tetragonal TaRuRhGa(100) (space group I-4m2, #119) (thickness t = 4.1 Å) was studied in HSE, where its electron work function equals 4.41 eV. Within HSE12, orthorhombic YIr2B2(010) (space group Fddd, #70) (thickness t = 4.6 Å) (remark: doubtful: it includes the strain energy of another functional's geometry) is found to have a surface energy γ of 2.11 J m-2. Within SevenNet-0 (machine-learned potential), monoclinic Pb4SnS3Se2 (space group Cm, #8) (remark: without LO-TO splitting) is found to have an ω_max(Γ) of 192 cm⁻¹. A neutral Zr-on-At antisite in ZrVAt6 (space group P-31m) (24-atom cell) was studied in CAM-B3LYP (remark: doubtful: the run may have ended in a false, metastable or unconverged electronic or spin state), where its calculated largest gap near EF equals 3.624 eV, its calculated HOMO-LUMO gap equals 3.624 eV and its net spin magnetisation per cell equals 10 Bohr magnetons. tetragonal SrPd2ZnAl(100) (space group I-4m2, #119) (thickness t = 8.3 Å) was studied in r²SCAN, where its electron work function equals 3.73 eV. tetragonal TiWRh3Co3 (space group P-4m2, #115) was studied in HISS, where its density of states within about 0.4 eV of the Fermi energy equals 0.319 states/eV per atom. The Al_Se defect (site 2 of 2) in orthorhombic selenium dioxide (SeO2) (space group Pmc2_1, #26) (1 in every 8 substituted) was studied in HSE06+D3(BJ), where its calculated HOMO-LUMO gap equals 3.322 eV, its net spin magnetisation per cell equals 1 Bohr magnetons and its maximum local spin moment equals 0.703 Bohr magnetons. Within SevenNet-0 (machine-learned potential), Cu substituting for Hg in Ag2HgGeSe2Te2 (space group C2) (1 in 4) is found to have an energy of substitution of 0.25 eV. Within r²SCAN, the O_F defect (site 3 of 6) in a sheet of Nb2AgF12 (1 in every 24 substituted) is found to have an energy of substitution of 2.97 eV. monoclinic CsTlI4 (space group P2_1/c, #14) was studied in HSE (remark: doubtful), where its calculated largest gap near EF equals 2.333 eV. orthorhombic Cd2SeTe (space group Pmm2, #25) was studied in MS-B86bl, where its calculated largest gap near EF equals 0.720 eV and its calculated HOMO-LUMO gap equals 0.720 eV. tetragonal PdZn3(100) (space group I4/mmm, #139) (thickness t = 9.4 Å) was studied in SG4, where its electron work function equals 4.30 eV. A slab cut parallel to the (100) plane of Mg3Hf2TiN6 (thickness t ≈ 13 Å (ordered-cell indices), Zn substitution at the outermost Mg sites) was studied in MS0, where its calculated band gap equals 1.14 eV. Within r²SCAN, monoclinic CdSn5Te2S4 (space group C2/m, #12) is found to have a cell volume per atom of 26.6 Å³ per atom. Within GGA-PBEsol, trigonal BaSrZn2Sn2(11-20) (space group P-3m1, #164) (thickness t = 4.6 Å) is found to have a surface energy γ of 0.77 J m-2. Ru2Co3Ni2 (space group R3m) was studied in r²SCAN, where its length of lattice vector a equals 2.566 Å, its c equals 43.48 Å, its density equals 9.973 g cm⁻³, its average nearest-neighbor distance equals 2.504 Å and its minimum nearest-neighbour distance equals 2.477 Å. The (100) surface plane of orthorhombic mercury sulfide (HgS) (space group Pmmn, #59) (thickness t = 8.4 Å) was studied in r²SCAN, where its conduction band minimum below the vacuum level equals 4.82 eV. The (010) surface plane of monoclinic tantalum diarsenide (TaAs2) (space group C2/m, #12) (thickness t = 10.1 Å) was studied in HSE (remark: doubtful), where its electron work function equals 4.63 eV. A neutral Cu vacancy in Ti2MnRh2CuGa2 (space group P-4m2) (32-atom cell) was studied in HSE, where its density of states within about 0.4 eV of the Fermi energy equals 0.255 states/eV per atom. monoclinic AgAuCd4Ga2O8 (space group C2, #5) was studied in LDA, where its calculated band gap equals 0.00 eV. The Si_Ga defect in theta-CuGa2 (25% Si doping) was studied in r²SCAN, where its density of states within about 0.4 eV of the Fermi energy equals 0.240 states/eV per atom. Within AM05, MgHfNi (space group P-62m) (remark: doubtful: it includes the strain energy of another functional's geometry) is found to have an E_form of -0.14 eV per atom. Within GGA-PBEsol, the Na_Ca defect in tetragonal CaPt4Si2 (space group P4_2/mnm, #136) (1 in every 4 substituted) is found to have an energy of substitution of 1.74 eV. tetragonal NbIr2Cu(100) (space group I4/mmm, #139) (thickness t = 7.9 Å) was studied in r²SCAN, where its surface energy γ equals 2.90 J m-2. tetragonal AgSn4(101) (space group P4/nbm, #125) (thickness t = 8.8 Å) was studied in r²SCAN, where its surface energy γ equals 0.38 J m-2. Within rev-vdW-DF2, the In_Cu defect in tetragonal Pt2CuAl (space group P4/mmm, #123) (1 in every 8 substituted) is found to have a density of states within about 0.4 eV of the Fermi energy of 0.218 states/eV per atom. A slab cut parallel to the (001) plane of silver ferrite (AgFeO2) (thickness t ≈ 10 Å (ordered-cell indices), Cu substitution at the outermost Ag sites) was studied in optPBE-vdW, where its density of states within about 0.2 eV of the Fermi energy equals 0.499 states/eV per atom, its electron spin polarization in an energy window around EF equals -76.75 % and its maximum local spin moment equals 2.827 Bohr magnetons. RhAl5 (space group I4/mcm) was studied in SCAN+rVV10, where its density of states within about 0.4 eV of the Fermi energy equals 0.316 states/eV per atom. orthorhombic Pd8AuZn2 (space group Immm, #71) was studied in r²SCAN, where its density of states within about 0.4 eV of the Fermi energy equals 0.882 states/eV per atom. monoclinic Sr5Sn2 (space group C2/c, #15) was studied in BEEF-vdW, where its density of states within about 0.4 eV of the Fermi energy equals 0.566 states/eV per atom. tetragonal B2NP(100) (space group P-4m2, #115) (thickness t = 10.1 Å) was studied in BEEF-vdW, where its valence band maximum below the vacuum level equals 5.23 eV. Within MACE-MPA-0 (machine-learned potential), the Pt_Nb^0 defect in tetragonal Nb2PtNi (space group P4/mmm, #123) (32 atoms per supercell, pure elements as reference) is found to have an E_form of -0.18 eV.